Task: estimate the BEEF-vdW result for Br_O in cubic BaZrO₃ (1 in every 24 substituted) (remark: doubtful).
Answer: net magnetic moment of the simulation cell (spin only) 0.039 Bohr magnetons and highest spin magnetic moment among all atomic sites 0.029 Bohr magnetons